Within PBEsol, a neutral Y-on-Ca antisite in CaYPd5Ge2 [P4/mmm] (36-atom cell, from the pure elements) is found to have a defect formation energy of -1.24 eV.